crystal & symmetry & system & functional & remark & substitutional energy [eV] \\
\hline
rhombohedral Ga2Al2BAs5 & R3m, rhombohedral & point defect Sn_Al (site 2 of 2), 1 out of 8 & r²SCAN+rVV10 & doubtful & 2.04 \\